DFT results

fcc Zr, neutral zirconium self-interstitial, 27-atom supercell
functional: DFT (r2SCAN)
density of states within about 0.4 eV of the Fermi energy: 1.319 states/eV per atom

tetragonal Al8 Cu1 Pt2 Rh1 in P422, nickel on the platinum site (next to 8 Al and 2 Cu), 1 of 4 replaced
functional: BEEF-vdW
density of states within about 0.4 eV of the Fermi energy: 0.430 states/eV per atom